Task: estimate the rev-vdW-DF2 result for the reaction Al(N(CH3)2)3* → Al(N(CH3)2)2* + N(CH3)2* on Al/Sc-terminated Al3Sc(111) precovered with 3.4 N(CH3)2 per nm² (slab cell with a surface area of 2.03 nm²) (remark: the layer rearranges into a higher form than its reference, and a lower one may exist).
Answer: length of the breaking Al-N bond in the transition state 2.71 Å, magnitude of the TS imaginary frequency with the slab atoms held fixed 141 cm-1, net Bader charge of the adsorbate at the transition state -1.21 e and change in forward activation energy on including zero-point energy 0.02 eV

Task: estimate the r2SCAN+rVV10 result for the reaction C2H4(g) → C2H4* (addition to dangling bonds; one C atom bonds to each site) at two top atoms that face each other across a trough (bare Si and bare C) on otherwise H-terminated 4H-SiC(11-20) (in-plane supercell area 1.07 nm²).
Answer: zero-point energy correction to the reaction energy from the separated reactants to the product 0.19 eV

Task: estimate the TASK on r2SCAN geometries result for InAlP2 (P-4m2) with Mg on 3.12% of the Al sites (3.4×10²⁰ cm⁻³) (ordered alloy, periodic array of neutral dopants, at the undoped r2SCAN lattice, no spin-orbit coupling) (remark: not checked against measurements).
Answer: hole Fermi energy E_v − E_F of the undoped host at equal hole density in the rigid-band approximation 0.155 eV and Fermi-level density of states N(E_F) for the same number of holes in rigid host bands 4.1e+21 per eV per cm³

Task: estimate the DFT-LDA result for polar orthorhombic (Pca21) Hf0.5Zr0.5O2 ((101) film, +2% biaxial strain, Hf16Zr16O64 SQS cell, homogeneous polarization switching via the tetragonal phase) (remark: not checked against measurements; the tetragonal structure is distorted).
Answer: activation barrier for ferroelectric switching 41.1 meV per formula unit and half the switched polarization along c 51.3 μC/cm2

Task: estimate the LDA on r2SCAN+rVV10 geometries result for a shorted capacitor of polar (Pca21) ZrO2 (001) between Ti-ended TiN(111) electrodes (8 cation planes thick, rock-salt TiN strained to fit the film, abrupt single-domain model, polarization counted from cubic fluorite, with 1/2 O added for each outermost cation at its top interface, polarized away from the top interface) (remark: not checked against measurements; a band edge is near the Fermi level in r2SCAN+rVV10, so carriers may spill into the film).
Answer: out-of-plane electric field in the film (negative when opposite to the polarization) -1.3 MV/cm

Task: estimate the LAK on r2SCAN geometries result for an O atom (bonded to 2 In and 3 Zn; 2.84 Å from the defect) at an O vacancy (charge +2; the missing O was bonded to 2 In and 2 Zn; nearest metals In at 2.4 Å, Zn at 2.5 Å, Zn at 2.7 Å, In at 2.8 Å and Zn at 2.9 Å) in non-crystalline In-Zn oxide of metal composition In:Zn = 1:2 (remark: such values missed their lab check; a learned potential made the glass; includes a lasting rearrangement of the glass).
Answer: ¹⁷O quadrupolar coupling constant C_Q 3.03 MHz

Task: estimate the r2SCAN-D4/SMD//B3LYP-D4 result for the aqueous cleavage of the Ge-O bond of Ge(OH)-OGeOH (a cluster model of GeO) by F⁻ (3 further explicit waters, etchant at 1 mol/L, associative path) (remark: this method missed its lab check).
Answer: Gibbs free energy of the reactant complex relative to the separated reactants at 25 °C 15.5 kJ/mol, Gibbs energy change from the separated reactants to the first intermediate (adduct) at 25 °C -5.4 kJ/mol, TS2 free energy vs. free reactants (2 H transfers, 25 °C) 2.5 kJ/mol, ΔG of the second intermediate vs. separated reactants (adduct, 25 °C) -2.0 kJ/mol, ΔG(separated reactants → TS3) at 25 °C with 2 H transfers in TS3 -1.1 kJ/mol and ΔG(separated reactants → adduct IM3) at 25 °C -8.1 kJ/mol

Q: What does DFT (r2SCAN) give for an O vacancy near the interface of nitrided SiO2 on 4H-SiC(11-20) (4.6 Å into the amorphous SiO2 from interface 1, at a site bonded to 2 Si) (remark: one site in one model; one charge is only metastable; the same calculation in HSE06 missed its lab check)?
A: The thermodynamic charge-state transition energy (+2/0) measured from the valence band top of 4H-SiC is -0.49 eV and the thermodynamic charge-state transition energy (+1/0) measured from the valence band top of 4H-SiC is -1.59 eV.

Q: What does optB86b-vdW on r2SCAN geometries give for In migration by the vacancy mechanism in MoSi2 in I4/mmm (on Si's site, paired with a vacancy of Si) (remark: not checked against measurements; activation energies built on it missed their lab check)?
A: The in-plane migration barrier, (001) plane is 0.77 eV, the upper bound on the barrier to 3D long-range migration, E_m is 1.52 eV and the maximum saddle-point energy of the dopant-moving jumps, with the lowest dopant–vacancy pair as zero is 0.38 eV.

Q: What does DFT (r2SCAN) give for a Ga atom (with a share of the trapped electrons; neighbours O at 1.85, 2.00 and 2.00 Å; nearest metal In at 2.67 Å; 3.93 Å from the defect) at interstitial H (charge -1; as a hydroxyl; nearest metals Zn at 2.5 Å, Zn at 2.6 Å, Zn at 2.6 Å, Zn at 2.6 Å and In at 2.7 Å) in amorphous oxide with a metal composition of In:Ga:Zn = 1:1:2 (remark: a learned potential made the glass; it may ionize in a larger cell; metals trap two of the electrons, and in HSE06 such forms are almost never as stable as charge +1; includes a lasting rearrangement of the glass)?
A: The additional s electron count in the atom's sphere compared with its defect-free value is 0.13.

Task: estimate the r2SCAN molecular dynamics result for the recoil ejection of Ru from the surface of Ru(0001), with a quarter layer of O in hcp hollows (2×2) (outward kick perpendicular to the surface on the Ru atom (9 Ru-Ru surface bonds, 1.23 Å below the top atom), 1.01 nm² supercell at 0 K, one trajectory after 8.108 eV recoil).
Answer: Ru restoring force (t = 14.69 fs) 2.04 eV/Å, Ru restoring force (t = 27.32 fs) 2.15 eV/Å, Ru restoring force (t = 43.9 fs) 2.72 eV/Å, Ru restoring force (t = 61.88 fs) 2.58 eV/Å, Ru restoring force (t = 82.88 fs) 2.07 eV/Å and Ru restoring force (t = 109.87 fs) 1.33 eV/Å

Q: What does HSE06 ΔSCF on r2SCAN+rVV10 geometries give for a C atom (bonded to H and 2 C; one of 4 alike) of intact adsorbed HfCp(NMe2)3 on hydroxylated wurtzite ZnO(0001), with 5.6 bridging OH per nm² (coverage 0.92 per nm²) (remark: not checked against measurements; the slab has an unscreened polarization field; partly dissociated, with a bond stretched by over 18%; a bond of the surface opens)?
A: The ΔE_B(C 1s) vs. C bonded to H, 2 C and Hf in HfCp(NMe2)3(g) is -3.81 eV.

Q: What does r2SCAN+rVV10 on rescaled r2SCAN geometries give for interstitial N in IrO2 in P42/mnm (N takes a site of O and pushes that atom out, under 1 bar each of NH3 and H2, if no compound forms) (remark: not checked against measurements)?
A: The common logarithm of the equilibrium N-to-host atom ratio in solid solution at 100 °C is -61.0, the common logarithm of the equilibrium N-to-host atom ratio in solid solution at 400 °C is -33.3 and the common logarithm of the equilibrium N-to-host atom ratio in solid solution at 800 °C is -20.3.

Task: estimate the RPBE//rev-vdW-DF2 result for the O-precovered (12.1 atoms/nm²) Si termination of tetragonal WSi2(112) with one F adatom added (slab cell with a surface area of 1.24 nm²) (remark: the same calculation in rev-vdW-DF2 missed its lab check on clean surfaces; the surface itself rearranges; the layer rearranges into a higher form than its reference, and a lower one may exist; may include a further rebuilding of the surface).
Answer: adsorption energy, with more negative values meaning stronger binding -4.99 eV and ΔΔE_ads vs. clean surface (positive = weaker binding) 0.27 eV

Q: What does r2SCAN+rVV10 give for the reaction NH2* → NH* + H* (decomposition of an adsorbed fragment; the group's H moves to a surface Si atom that is two bonds from its site, and its N atom bonds to a surface Si atom that is bonded to its site) at the two atoms of one dimer (Si-NH2 and Si-H) on otherwise clean Si(001)-2×1 (2.36 nm² cell)?
A: The length of the newly formed H-Si bond in the product is 1.50 Å and the length of the newly formed N-Si bond in the product is 1.75 Å.

Q: What does r2SCAN+rVV10 give for the band of the bend of OH bonded to Si (mixed with the Si-O stretch of OH bonded to Si; 2 modes per cell) at the reacting site before the step O-SiMe3* + MgCp2 → O-Mg(C5H5)* + Si(C5H5)Me3 (earlier: SiMe3(NMe2) binds at O-H and loses NMe2 as HNMe2) on SiO2(101) (α-cristobalite, 4.9 single silanols/nm²) (1.6 nm² per periodic cell) (remark: such values missed their lab check in r2SCAN+rVV10)?
A: The intensity-weighted ⟨ν̃_harm⟩ is 900 cm-1.

Task: estimate the RPBE result for C diffusion along the Σ5 (001) twist grain boundary in fcc Ir (remark: the same calculation in r2SCAN missed its lab check).
Answer: diffusion activation energy along [310], including any defect formation 1.12 eV, diffusion activation energy along [-130], including any defect formation 1.12 eV, change in diffusion activation energy from bulk to boundary (direction of lowest activation energy) -0.37 eV and activation enthalpy of s·δ·D_gb relative to volume diffusion, lowest-energy direction -1.40 eV

Q: What does HSE06 on r2SCAN geometries give for a Ga atom (bonded to 4 O; 2.45 Å from the defect) at interstitial H (charge +1; as a hydroxyl; nearest metals In at 2.4 Å, Ga at 2.4 Å, Ga at 2.5 Å, In at 2.6 Å and In at 3.8 Å) in non-crystalline In-Ga oxide of metal composition In:Ga = 1:1 (remark: such values missed their lab check; a learned potential made the glass)?
A: The ⁷¹Ga C_Q is 19.2 MHz.

Q: What does B2GP-PLYP-D3(BJ)//ωB97X-D3(BJ) give for gaseous Rh(C2H4)2 (name: bis(ethylene)rhodium) (remark: not checked against measurements; this method's vertical and adiabatic electronic energies are in an impossible order, so at least one is poor)?
A: The vertical electron affinity is 1.38 eV and the EA (adiabatic) is 1.31 eV.

Task: estimate the transition-state theory on ωB97M-V//r2SCAN+rVV10 result for the reaction SH* → S* + H* (decomposition of an adsorbed fragment; the group's H moves to a surface As atom that is bonded to its site) at two bonded surface atoms (Ga-SH and As-H) on otherwise clean GaAs(110) (1.35 nm² cell) (remark: r2SCAN+rVV10 missed its lab check on barriers).
Answer: decadic logarithm of the kinetic constant for passing over the barrier, k in s⁻¹, at 400 °C -3.9, decadic logarithm of the kinetic constant for passing over the barrier, k in s⁻¹, at 550 °C -0.9 and decadic logarithm of the kinetic constant for passing over the barrier, k in s⁻¹, at 700 °C 1.2

Task: estimate the CCSD(T)//ωB97X-D3(BJ) result for the gas-phase ion-pair formation e⁻ + Nb(NMe2)2 → Nb(NMe2)⁻ + NMe2⁺ (rearranged) + e⁻ (remark: not checked against measurements).
Answer: 0 K thermochemical limit for the reaction 8.78 eV

Task: estimate the DD-r2SCAN result for interstitial hydrogen paired with a zirconium substitutional on scandium in C-type scandium sesquioxide (ground-state configuration in each charge state) (remark: the pair may not be bound; not checked against measurements).
Answer: lowest diagonal component of the elastic dipole tensor in its principal axes, for charge state +2 and a Fermi level at the valence band edge (positive if it swells the crystal) 3.5 eV, second-largest principal value of the elastic dipole tensor P_ij at q = +2 with the Fermi level at the valence band edge (positive sign for expansion) 5.9 eV and largest principal value of the elastic dipole tensor in charge state +2 with the Fermi level at the VBM (positive for lattice expansion) 8.2 eV

Task: estimate the r2SCAN+rVV10 result for initially bare hexagonal La2O3(0001), after replacing 1.7 O per nm² by 2 Cl each (1.20 nm² cell).
Answer: mean Bader charge per added chlorine atom bonded to 3 La -0.77 e and mean Cl-La bond length for added Cl bonded to 3 La 2.979 Å

Q: What does r2SCAN with HSE06 band edges give for Sn on Zn's site in MgZn7Se8 in F-43m (an ordered alloy, on the 4b site with 4 Se neighbours at a mean 2.47 Å)?
A: The ZPL position for electron capture by a center of charge +2 is 1.40 eV, the relaxation energy for electron capture in charge state +2 is 0.57 eV, the average vibrational quantum for electron capture by a centre of charge +2 is 23 meV, the lower bound on the Huang–Rhys factor S for electron capture in charge state +2 is 24.7, the classical CC-diagram barrier to nonradiative electron trapping by a defect of charge +2 is 0.30 eV and the emission FWHM at room temperature for electron capture in charge state +2 is 0.42 eV.

Q: What does PBE0-D3(BJ) on r2SCAN+rVV10 geometries give for the reaction Si-H + H2 → Si-H + H2 of one molecule with one Si-H bond in amorphous SiCN:H dielectric whose H atomic fraction is 21% (represented by Si46N32C26H28) (one representative scissile bond of 1.46 Å, first coordination shells: 1 H and 3 N around the attacked Si, 1 Si around the leaving H) (remark: the same calculation in r2SCAN+rVV10 missed its lab check on reaction energies; the glass is a bond-switching model; this glass's gap and easiest reactions may be those of defects; an exchange, so it measures only a rearrangement of the glass)?
A: The reaction energy ΔE (from the isolated molecule and bare glass, byproduct released as gas, negative if favorable) is 0.00 eV.

Q: What does hybrid DFT (HSE06) give for a germanium substitutional on zirconium paired with a gallium substitutional on zirconium in monoclinic zirconium(IV) oxide in P2_1/c, No. 14 (charge 0, spin 1/2, about C1 symmetry, nucleus: Zr with 7 O at 2.04 to 2.37 Å, 4.83 Å from the atom with the most spin) (remark: a lower, rearranged state exists)?
A: The quadrupolar coupling constant of ⁹¹Zr is -34.1 MHz, the asymmetry parameter of the electric-field-gradient (EFG) tensor is 0.44 and the Voronoi atomic spin population ρ is 0.000 electrons.

Q: What does r2SCAN + Landauer transport give for O interstitial at the Σ27 boundary joining (1 -4 1) and (-11 -4 5) planes of two bcc W grains, asymmetric, misorientation 35.4° (ML-potential energy ranking 63 of 88 (1 = lowest energy), solute loading 0.78 atoms per nm²) (remark: this method missed its lab check on pure metals' clean boundaries)?
A: The solute contribution to the specific grain boundary resistance is 0.213 fΩ m², the specific resistance is 1.67 fΩ m², the mean probability of electron backscattering into the (1 -4 1) grain for incidence from that grain is 59.3 %, the mean probability of electron backscattering into the (-11 -4 5) grain for incidence from that grain is 58.3 % and the G/A (Landauer) is 0.3530 ×10¹⁵ S/m².

Q: What does ωB97M-V//ωB97X-D3(BJ) give for the gas-phase dissociative ionization e⁻ + SeH(NEt2) → SeH⁺ + NEt2 + 2 e⁻ (remark: not checked against measurements)?
A: The 0 K thermochemical limit for the reaction is 11.72 eV.

Q: What does HSE06 ΔSCF on r2SCAN+rVV10 geometries give for an N atom (bonded to 2 H and N) of intact adsorbed N2H4 on clean Si0.5Ge0.5(100)-p(2×2) with buckled dimers (adsorbed at a surface density of 0.82 × 10¹⁴ per cm²) (remark: not checked against measurements; one random arrangement of the alloy; less sure, as electrons probably drifted into a level that the hole pulls down)?
A: The N 1s core-level shift with respect to N bound to 2 H and another N in gaseous N2H4 is -0.50 eV.

Task: estimate the DFT (r2SCAN) result for wurtzite AlN with Zn on 16.7% of the cation sites and Hf on 16.7% of the cation sites ((0001) film at -2% biaxial strain, one quasi-random Al32Zn8Hf8N48 cell, lowest unconstrained path found for polarization reversal in 48 formula units) (remark: not checked against measurements).
Answer: activation barrier for ferroelectric switching 69.6 meV per formula unit

Task: estimate the LAK ΔSCF on r2SCAN geometries result for an In atom (neighbours O at 1.99, 2.09, 2.12 and 2.49 Å; H at 1.77 Å; nearest metal Zn at 2.94 Å; 1.77 Å from the defect) at an O vacancy holding one H (charge +1; as H on metal; the missing O was bonded to 2 In and 2 Zn; nearest metals In at 1.8 Å, In at 2.1 Å, Zn at 2.4 Å, Zn at 2.7 Å and Zn at 2.9 Å) in amorphous oxide with a metal composition of In:Ga:Zn = 5:1:6 (remark: not checked against measurements; a learned potential made the glass; includes a lasting rearrangement of the glass; without the cell's charged background, about 0.2 eV higher per unit of positive charge).
Answer: In 3d binding energy relative to the average for indium in the defect-free film 0.11 eV

Task: estimate the r2SCAN+rVV10 result for the ligand transfer F* + SiHCl(CH3)2 → Cl* + SiHF(CH3)2, which hands Cl to a top Pb atom (originally bonded to 7 F) on β-phase PbF2(111) (1.35 nm² slab cell).
Answer: r(Cl-Pb) at the TS, bond formed 2.93 Å, r(Si-F) at the TS, bond formed 1.81 Å, interatomic Si-Cl distance in the activated complex (bond cleaved by the reaction) 2.29 Å, interatomic F-Pb distance in the activated complex (bond cleaved by the reaction) 2.74 Å and ω_imag at the TS, lower bound on its absolute value 72 cm-1